Calculated properties

1. NbN (niobium nitride) [No. 187], germanium diffusion via vacancies, on the Nb sublattice, in a pair with one Nb vacancy: r2SCAN (remark: this method missed its lab check) activation energy of diffusion at a fixed vacancy concentration 2.06 eV
2. MoP [P-6m2], Mn migration by the vacancy mechanism, on Mo's site, paired with a vacancy of Mo: r2SCAN (remark: this method missed its lab check) activation energy of diffusion at a fixed vacancy concentration 3.73 eV
3. Ru$_{2}$Al$_{3}$ [No. 139], potassium diffusion via vacancies, on the Al sublattice, in a pair with one Al vacancy: optB86b-vdW on r2SCAN geometries (remark: the same calculation in r2SCAN missed its lab check; an upper bound) activation energy of diffusion at a fixed vacancy concentration 0.90 eV
4. HfN (hafnium nitride) [No. 225], rhodium diffusion via vacancies, on the N sublattice, in a pair with one N vacancy: PBEsol on r2SCAN geometries (remark: the same calculation in r2SCAN missed its lab check) activation energy of diffusion at a fixed vacancy concentration 3.30 eV
5. PtAl2 [Fm-3m], Ir migration by the vacancy mechanism, on Al's site, paired with a vacancy of Al: r2SCAN (remark: this method missed its lab check) activation energy of diffusion at a fixed vacancy concentration 1.33 eV
6. ZrSi2 [Cmcm], Mo migration by the vacancy mechanism, on Zr's site, paired with a vacancy of Zr, axes c < a < b: RPBE on r2SCAN geometries (remark: the same calculation in r2SCAN missed its lab check; an upper bound) activation energy of diffusion at a fixed vacancy concentration 4.08 eV
7. Nb$_{2}$N (diniobium nitride) [No. 162], rhodium diffusion via vacancies, on the Nb sublattice, in a pair with one Nb vacancy: r2SCAN (remark: this method missed its lab check) activation energy of diffusion at a fixed vacancy concentration 2.50 eV
8. V$_{2}$N (divanadium nitride) [No. 162], gallium diffusion via vacancies, substituting for V, as a complex with a vacant V site: PBEsol on r2SCAN geometries (remark: the same calculation in r2SCAN missed its lab check) activation energy of diffusion at a fixed vacancy concentration 2.49 eV
9. AuAl$_{2}$ (purple plague) [No. 225], palladium diffusion via vacancies, on the Al sublattice, in a pair with one Al vacancy: r2SCAN (remark: this method missed its lab check) activation energy of diffusion at a fixed vacancy concentration 0.71 eV
10. TaN [P-62m], Ni migration by the vacancy mechanism, on Ta's site, paired with a vacancy of Ta: PBEsol on r2SCAN geometries (remark: the same calculation in r2SCAN missed its lab check; may not be converged with the cell's size) activation energy of diffusion at a fixed vacancy concentration 3.39 eV
11. RuTi [Pm-3m], Rh migration by the vacancy mechanism, starting from Rh on Ti's site and a vacancy of Ti, whose lowest pair has Rh moved to Ru's site: RPBE on r2SCAN geometries (remark: the same calculation in r2SCAN missed its lab check; an upper bound) activation energy of diffusion at a fixed vacancy concentration 2.36 eV
12. Ni$_{3}$Si (trinickel silicide) [No. 221], ruthenium diffusion via vacancies, on the Ni sublattice, in a pair with one Ni vacancy: optB86b-vdW on r2SCAN geometries (remark: the same calculation in r2SCAN missed its lab check; an upper bound) activation energy of diffusion at a fixed vacancy concentration 1.00 eV